Simulation summary

Q: What does HSE06 on r²SCAN geometries give for an In atom (bonded to 5 O; 3.97 Å from the defect) at an O vacancy (charge +2; the missing O was bonded to 2 In and 1 Ga; nearest metals In at 2.1 Å, In at 2.5 Å, Ga at 2.6 Å, Ga at 3.2 Å and Zn at 3.6 Å) in low-density amorphous InGaZnO₄ (5.53 g/cm³) (remark: such values missed their lab check, which had only other elements; a learned potential made the glass; includes a lasting rearrangement of the glass; the sign means little, as η is near 1)?
A: The ¹¹⁵In quadrupolar coupling constant C_Q is -258 MHz.